Simulation summary

According to perturbation theory (r2SCAN), copper vanadium selenide [P-43m] has an electronic permittivity, as AMSET was given it of 7.7.